Computed values

r2SCAN run on Pd2Au3Ga2 [C2/m] finished: reflectance (450 nm) = 48 %, reflectance (550 nm) = 52 %, reflectance (633 nm) = 62 %, reflectance (650 nm) = 66 %